Computed values

TlBiF6 (Fm-3m); HSE06; calculated band gap: 2.37 eV
BeClF (Pna21); r2SCAN; volume: 17.1 Å³/atom
KCuScSe3 (Cmcm); r²SCAN+rVV10; net moment: 0.00 μB/atom
NaLiAlSb (F-43m); HSE06; net moment: 0.00 μB/atom